Calculated properties

We ran RPBE//r²SCAN+rVV10 on HCl-dosed SiO$_{2}$ (101) surface (α-cristobalite, initially 4.9 ≡Si-OH per nm², all single silanols) after adsorption of 2.5 HCl per nm² (1.63 nm^2 surface supercell) and found that its surface-modification-induced change in vacuum level relative to the electrostatic potential at the slab center is 0.76 eV.